Calculated properties

PET-MAD-S 1.6 (machine-learned potential) gives monoclinic W$_{3}$Ta$_{5}$ (P2/m) (remark: without LO-TO splitting) a highest zone-center phonon of 157 cm⁻¹.
DFT-PBEsol predicts that trigonal ordered Cd$_{0.5}$Hg$_{0.5}$Te (P3m1) (+2% isotropic strain within the (0001) plane) (remark: without LO-TO splitting) has a highest zone-center phonon of 140 cm⁻¹.
SevenNet-l3i5 (machine-learned potential) predicts that monoclinic CoNiF$_{4}$ (P2$_{1}$/c) (remark: without LO-TO splitting) has a highest zone-center phonon of 489 cm⁻¹.
SevenNet-0 (machine-learned potential) gives rhombohedral ScTaC$_{2}$ (R$\bar{3}$m) (remark: without LO-TO splitting) a highest zone-center phonon of 715 cm⁻¹.
PET-OMat-S (machine-learned potential) predicts that monoclinic CdHg$_{4}$ZnS$_{6}$ (Cm) (remark: without LO-TO splitting) has a highest zone-center phonon of 281 cm⁻¹.
MACE-MPA-0+D3(BJ) (machine-learned potential) gives rhombohedral scandium aluminate (R3c) (remark: without LO-TO splitting) a highest zone-center phonon of 718 cm⁻¹.
DFT-PBEsol predicts that rhombohedral RbCd$_{4}$P$_{3}$ (R$\bar{3}$m) (constrained to the KCd$_{4}$P$_{3}$ lattice) (remark: without LO-TO splitting) has a highest zone-center phonon of 281 cm⁻¹.
PET-MAD-S 1.6 (machine-learned potential) predicts that CuPt-ordered In$_{0.5}$Ga$_{0.5}$Sb (remark: without LO-TO splitting) has a highest zone-center phonon of 204 cm⁻¹.
Stillinger-Weber (force field) gives orthorhombic ordered Cd$_{0.5}$Zn$_{0.5}$S$_{0.5}$Se$_{0.5}$ (Pmm2) (remark: without LO-TO splitting) a highest zone-center phonon of 430 cm⁻¹.
PET-OMat-S (machine-learned potential) gives monoclinic IrNi$_{3}$GeSi$_{3}$ (Pm) (remark: without LO-TO splitting) a highest zone-center phonon of 412 cm⁻¹.
PET-OMAD-S+D3(BJ) (machine-learned potential) predicts that In4Se3S (P3m1) (remark: without LO-TO splitting) has a highest zone-center phonon of 270 cm⁻¹.
GFN1-xTB (tight binding) predicts that PbGa5P4 (R3m) (remark: without LO-TO splitting) has a highest zone-center phonon of 323 cm⁻¹.